Calculated properties

Crystal  Space group  Theory  Remark  Result
CsKH2I4  I422  r²SCAN  doubtful  direction-averaged hole mass mh (harmonic mean) 0.922 m₀
Ba4CaSe5  R-3m  r²SCAN  -  direction-averaged hole mass mh (harmonic mean) 0.639 m₀
MgZn4SeTe4  Imm2  vdW-DF3-opt2  -  direction-averaged hole mass mh (harmonic mean) 0.366 m₀
RbAu3Te2  P-3m1  LDA  doubtful: it relaxed to a cell whose proportions differ from the given one's by over 8%  direction-averaged hole mass mh (harmonic mean) 0.271 m₀; G_Hill 9.28 GPa; modulus of elasticity (Hill average) 23.99 GPa; C11 43.68 GPa; C12 17.25 GPa
ZrPt2O6  P-31m  r²SCAN  doubtful: two programs disagree under PBEsol  direction-averaged hole mass mh (harmonic mean) 2.223 m₀
LiY2AuO2Te2  P-4m2  TASK  -  direction-averaged hole mass mh (harmonic mean) 0.492 m₀
GaPOSe3  P1  TASK  doubtful  direction-averaged hole mass mh (harmonic mean) 1.317 m₀
MgCdSnS3  P3m1  GGA-PBEsol  -  direction-averaged hole mass mh (harmonic mean) 0.529 m₀; G_Hill 33.36 GPa; modulus of elasticity (Hill average) 86.96 GPa; C11 115.8 GPa; C12 49.14 GPa